DFT results

At the PBEsol+DMFT level, Ag2Ru5 (space group I4/mmm) shows a computed VBM–CBM gap of 0.0 eV.
According to PET-OMat-S+D3(BJ) (machine-learned potential), BaMg2Sb2O8 (space group R-3) has a bulk modulus B of 53 GPa.
According to vdW-DF-C09, stannite Ag2S4SnZn has a volume of 23 A^3/atom.
According to rVV10, Br6Cu2Ru (space group R-3) has an enthalpy of formation of -0.6 eV per atom.
At the MACE-MPA-0 (machine-learned potential) level, AuGaLaZn2 (space group I4mm) shows a volume of 21 A^3/atom.
At the HISS level, Ni5V (space group P-1) shows an electronic DOS in a window of about ±0.4 eV centered on the Fermi energy of 0.521 states/eV per atom.
At the TM level, Ag3Ni3Sn2 (space group P-6m2) shows an electronic DOS in a window of about ±0.2 eV centered on the Fermi energy of 0.596 states/eV per atom.
At the PET-OMAD-S (machine-learned potential) level, Al4Cu (space group I4/mmm) shows an isotropic shear modulus μ (Hill approximation) of 35.14 GPa, a Young's modulus (Voigt–Reuss–Hill average) of 92.48 GPa, an elastic stiffness constant C11 of 140.5 GPa, an elastic stiffness constant C12 of 59.44 GPa, an elastic stiffness constant C13 of 58.62 GPa and an elastic stiffness constant C33 of 121.0 GPa.
At the HSE06 level, AuCuTiZn (space group F-43m) shows a bulk modulus B of 142 GPa.
At the r2SCAN+SOC level, GeMgV (space group P4/nmm) shows an enthalpy of formation of -0.3 eV per atom.
At the WC level, CdMgO3Zn (space group P1) shows an enthalpy of formation of -1.8 eV per atom.
At the r²SCAN level, LiYPdGe (space group F-43m) shows a volume of 17 A^3/atom.
At the SevenNet-0 (machine-learned potential) level, Ge2MoNi2Pd (space group P4mm) shows a volume of 14 A^3/atom.
At the TM level, ordered Sc0.25Ga0.25Al0.5N (space group P2/m) shows an enthalpy of formation of -1.2 eV per atom.
At the r²SCAN level, ordered Si0.5Ge0.5O2 (space group Pnc2) shows an average distance from Si to its 6 nearest neighbors of 1.801 Å.
At the PET-OMat-S (machine-learned potential) level, NbFe4 (space group I4/mmm) shows a lowest optical phonon frequency at Γ (imaginary shown as negative) of 132.1 cm⁻¹.